First-principles data

| formula | system | method | remark | aluminum partial atomic charge (IAO scheme, ground state) [e] |
|---|---|---|---|---|
| amorphous Al2O3 on amorphous In3GaZn2O8 | Al atom (bonded to 5 O at 1.79 to 1.94 Å; 2.3 Å from the defect's centre; 5.5 Å into the amorphous Al2O3 from the other interface) at an O vacancy (charge 0; 4.2 Å into the amorphous Al2O3 from the interface) in a stack | hybrid DFT (HSE06) | one small model of the interface | 1.25 |
| interface model of monoclinic HfO₂(001) on a-SiO₂ | added Al atom (bonded to 5 O at 1.81 to 2.06 Å; 1.3 Å into the monoclinic HfO2 from the interface) at an O vacancy with 2 Al in place of 2 Hf beside it (charge 0; 1.3 Å into the monoclinic HfO2 from the interface) in a stack | hybrid DFT (HSE06) | one small model of the interface | 1.26 |
| Al₂O₃ on SiO₂ (both amorphous) | Al atom (bonded to 4 O at 1.73 to 1.85 Å; 2.3 Å from the defect's centre; 3.6 Å into the amorphous Al2O3 from the interface) at an O vacancy (charge 0; 5.2 Å into the amorphous Al2O3 from the interface) in a stack | hybrid DFT (HSE06) | one small model of the interface | 1.27 |